DFT results

formula & case & method & energy of formation [eV] \\
\hline
rock-salt hafnium carbide & neutral N in an interstitial position, 32-atom supercell, elemental reference states & MACE-MPA-0 (machine-learned potential) & 2.28 \\